Calculated properties

## R-3m BaNiF6(10-10) on P43212 ZnP2(001)
r2SCAN+rVV10 results
work per unit area to separate the interface into two free surfaces: 1.04 J m-2
shortest film–substrate distance: 1.62 Å
interface dipole potential: 2.71 eV

## I41/amd YSi2(001) on Fm-3m CaS(100)
r2SCAN+rVV10 with HSE06 band edges results
remark: this method failed a lab check: a barrier's change between two metals on one substrate
electron barrier height: 0.799 eV
hole barrier height: 2.60 eV

## titanium digermanide (010) on a boron phosphide (110) substrate
r2SCAN+rVV10 results
remark: this method failed a lab check: work of separation
work per unit area to separate the interface into two free surfaces: 2.13 J m-2

## iridium oxide (110) on a rubidium iodide (100) substrate
r2SCAN+rVV10 results
shortest film–substrate distance: 2.57 Å
interface dipole potential: 2.39 eV

## manganese(II) fluoride (100) on a strontium nitride iodide (10-11) substrate
r2SCAN+rVV10 results
work per unit area to separate the interface into two free surfaces: 0.581 J m-2
shortest film–substrate distance: 2.47 Å
interface dipole potential: -0.158 eV

## iridium oxide (100) on a hafnium (0001) substrate
r2SCAN+rVV10 results
work per unit area to separate the interface into two free surfaces: 7.44 J m-2
shortest film–substrate distance: 1.98 Å
ΔΦ (IrO2 relative to Hf): 1.53 eV

## zinc cyanamide (110) on a cubic carbon (111) substrate
r2SCAN+rVV10 results
shortest film–substrate distance: 1.47 Å

## tin monoxide (001) on a CuBSe2 (101) substrate
r2SCAN+rVV10 results
work per unit area to separate the interface into two free surfaces: 0.559 J m-2
shortest film–substrate distance: 2.44 Å
interface dipole potential: -0.547 eV

## aluminum (100) on a beryllium telluride (100) substrate, fit 2
r2SCAN+rVV10 results
shortest film–substrate distance: 2.53 Å
interface dipole potential: -0.765 eV

## Im-3m Mo(110) on I4/mmm NbGa3(001)
r2SCAN+rVV10 results
work per unit area to separate the interface into two free surfaces: 4.57 J m-2
shortest film–substrate distance: 2.60 Å
ΔΦ (Mo relative to NbGa3): 0.239 eV

## germanium (110)–Zr5Ge3 interface
DFT (r2SCAN) results
interface energy: 0.721 J m-2

## TiW2B6 (R-3m), (10-17) surface
DFT (r2SCAN) results
electron work function: 4.8 eV